With mBEEF, we obtain for La9Ir2Sn3 [P-3m1] a DOS near EF (about ±0.4 eV) of 0.975 states/eV per atom.

Calculations on Hf6Co4Cu5Au [Amm2] (-2.4% uniaxial strain along [001], other dimensions held) with r2SCAN+rVV10 yield a DOS near EF (about ±0.4 eV) of 0.687 states/eV per atom, an elastic strain energy of 6.608 meV per atom and a σ (uniaxial, tension positive) of -5.689 GPa.